Computed values

K2NaVO8 (space group I-42m)
functional: mTASK
remark: doubtful
harmonic average of the effective mass of holes over crystal directions: 4.776 m_0

Li4CuNCl2 (space group Immm, #71)
functional: r2SCAN meta-GGA
remark: doubtful
harmonic average of the effective mass of holes over crystal directions: 1.068 m_0

Cs3RbCa4As2Sb2 (space group I4mm)
functional: vdW-DF2
remark: doubtful
harmonic average of the effective mass of holes over crystal directions: 1.396 m_0

La4Y2O9 (space group P3m1, #156)
functional: DFT (PBEsol)
remark: doubtful
harmonic average of the effective mass of holes over crystal directions: 3.881 m_0

MgCdZn4S6 (space group Pmm2, #25)
functional: r2SCAN meta-GGA
harmonic average of the effective mass of holes over crystal directions: 0.524 m_0

Lu3AgO6 (space group P-1, #2)
functional: r2SCAN meta-GGA
remark: doubtful
harmonic average of the effective mass of holes over crystal directions: 1.470 m_0

BeCdSSe (space group Pmm2, #25)
functional: r2SCAN meta-GGA
harmonic average of the effective mass of holes over crystal directions: 0.403 m_0

AsP5 (space group Cm, #8)
functional: HSE06+D3(BJ)
harmonic average of the effective mass of holes over crystal directions: 0.389 m_0

SrSn4Se3S2 (space group Immm)
functional: r2SCAN meta-GGA
remark: doubtful
harmonic average of the effective mass of holes over crystal directions: 0.141 m_0

Li2PbGeSe4 (space group I-42m, #121)
functional: r2SCAN meta-GGA
harmonic average of the effective mass of holes over crystal directions: 0.580 m_0

BeHgS2 (space group I-42d, #122)
functional: DFT (PBEsol)
harmonic average of the effective mass of holes over crystal directions: 0.473 m_0
modulus of rigidity (Hill average): 34.20 GPa
polycrystalline Young's modulus (Hill): 89.39 GPa
C11: 113.2 GPa
C12: 65.50 GPa

LiClF2 (space group R-3m, #166)
functional: DFT (PBEsol)
remark: doubtful
harmonic average of the effective mass of holes over crystal directions: 1.387 m_0

CaMgSe2 (space group R-3m)
functional: DFT-LDA
harmonic average of the effective mass of holes over crystal directions: 0.371 m_0

YCuSnS3 (space group P21/m, #11)
functional: r2SCAN meta-GGA
harmonic average of the effective mass of holes over crystal directions: 0.801 m_0

CsRbPdH4 (space group P-4n2)
functional: optB86b-vdW
remark: doubtful
harmonic average of the effective mass of holes over crystal directions: 8.126 m_0

ScVO4 (space group Cmcm, #63)
functional: DFT (PBEsol)
remark: doubtful
harmonic average of the effective mass of holes over crystal directions: 1.921 m_0

Na2InAlSe3S (space group P1, #1)
functional: DFT (PBEsol)
harmonic average of the effective mass of holes over crystal directions: 0.593 m_0
modulus of rigidity (Hill average): 8.52 GPa
polycrystalline Young's modulus (Hill): 23.14 GPa
maximum zone-centre phonon frequency ω_max of the modelled cell: 422.5 cm⁻¹
energy of mixing ΔE_mix (reference states: Na2InAlSe4 and Na2InAlS4, both in space group I-4): 0.645 meV per atom
Poisson's ratio ν_H in the Hill approximation: 0.358

HgZn5S3Se3 (space group P3m1, #156)
functional: r2SCAN meta-GGA
harmonic average of the effective mass of holes over crystal directions: 0.386 m_0

Mg4STeSe2 (space group Amm2)
functional: HISS
harmonic average of the effective mass of holes over crystal directions: 0.496 m_0
modulus of rigidity (Hill average): 17.68 GPa
polycrystalline Young's modulus (Hill): 47.32 GPa
maximum zone-centre phonon frequency ω_max of the modelled cell: 325.0 cm⁻¹
energy of mixing ΔE_mix (reference states: Mg4STe3 and Mg4SSe3, both in space group Amm2): 18.12 meV per atom
Poisson's ratio ν_H in the Hill approximation: 0.338

MgCd2ZnS4 (space group P-42m)
functional: DFT (PBEsol)
harmonic average of the effective mass of holes over crystal directions: 0.400 m_0
modulus of rigidity (Hill average): 20.69 GPa
polycrystalline Young's modulus (Hill): 56.04 GPa
C11: 80.84 GPa
C12: 55.96 GPa

SnC7 (space group P-43m, #215)
functional: DFT (PBEsol)
harmonic average of the effective mass of holes over crystal directions: 0.371 m_0
modulus of rigidity (Hill average): 204.3 GPa
polycrystalline Young's modulus (Hill): 494.1 GPa
maximum zone-centre phonon frequency ω_max of the modelled cell: 1166 cm⁻¹
enthalpy of mixing ΔH_mix with respect to pure Fd-3m carbon and Fd-3m tin: 1306 meV per atom
Poisson's ratio ν_H in the Hill approximation: 0.209

NaLi2As (space group R3m)
functional: HSE06 hybrid DFT
remark: doubtful
harmonic average of the effective mass of holes over crystal directions: 0.363 m_0

Ra4As3PH4 (space group R3m)
functional: TM
harmonic average of the effective mass of holes over crystal directions: 0.302 m_0
energy of mixing ΔE_mix (reference states: RaAsH and RaPH, both in space group R3m): 1.903 meV per atom

ScNbO4 (space group C2/m, #12)
functional: SCAN+rVV10
remark: doubtful
harmonic average of the effective mass of holes over crystal directions: 5.458 m_0